First-principles data

| Crystal | Space group | Case | Method | Theoretical gap between the highest occupied and lowest unoccupied levels [eV] |
|---|---|---|---|---|
| PtSiTi | Pnma | point defect Zr_Ti, sublattice concentration 1/8 | HSE06 hybrid DFT | 0.000 |
| Ni3O8V2 | Cmce | point defect Pt_V, sublattice concentration 1/4 | PBEsol+U | 0.370 |
| MoS5Te3W3 | P3m1 | point defect Sb_W (site 1 of 3), sublattice concentration 1/9 | LAK | 0.000 |
| ordered GaP0.5As0.5 | R3 | point defect Hg_Ga (site 3 of 4), doped with 12.5% mercury | HSE06 hybrid DFT | 0.000 |
| Ba2SrNBi | P4/mmm | neutral Li interstitial, 30-atom cell | DFT (PBEsol) | 0.000 |
| Se5Ti | Cmcm | - | r2SCAN+D3(BJ) | 0.000 |
| CuN2P | I-42d | point defect In_Cu, doped with 25% indium | DFT-LDA | 0.539 |
| AlAs2In2P | P3m1 | point defect Si_As (site 3 of 4), sublattice concentration 1/16 | TPSSh | 0.000 |